Calculated properties

Formula; Space group; System; Theory; Remark; Surface energy [J/m^2]
O₆PoPtSr; P312, No. 149; (112̄0) surface, 8.1 Å thick film; PET-MAD-S 1.6 (machine-learned potential); -; 1.28
Al₂Au₂BaMg; P3̄m1, No. 164; (112̄0) surface, 9.0 Å thick film; HSE06; doubtful: it includes the strain energy of another functional's geometry; 0.83
Pd3Se2; Cmcm; (100) surface, 3.6 Å film; LDA; doubtful: it includes the strain energy of another functional's geometry; 0.47
CaAu4Ag2; I4/mmm; (101) surface, 12.8 Å film; HISS; doubtful: it includes the strain energy of another functional's geometry; 0.88
AsPd₂Te; P2₁/c, No. 14; (001) surface, 8.6 Å thick film; HSE06; doubtful: it includes the strain energy of another functional's geometry; 0.67
FeIrCo4; Pmmm; (110) surface, 8.2 Å film; HSEsol; "not the ground state; doubtful: it includes the strain energy of another functional's geometry"; 2.43
Ru2Ir; P-3m1; (10-10) surface, 7.0 Å film; LDA; -; 3.65
Cd6S2Se3Te; P31m; (10-10) surface, 12.9 Å film; MACE-MPA-0 (machine-learned potential); -; 0.24
AsCrTe; Pca2₁, No. 29; (100) surface, 6.3 Å thick film; HSE06; -; 0.62
C₄V₃Zr; R3̄m, No. 166; (112̄0) surface, 4.5 Å thick film; HSE12s; doubtful: it includes the strain energy of another functional's geometry; 3.26
rhombohedral trinickel disulphide; -; (0001) surface, 7.0 Å thick film; PET-OMat-S (machine-learned potential); -; 1.13
Br₂Cl₄Fr₂Po; I4/mmm, No. 139; (100) surface, 7.7 Å thick film; MS1; doubtful: it includes the strain energy of another functional's geometry; 0.07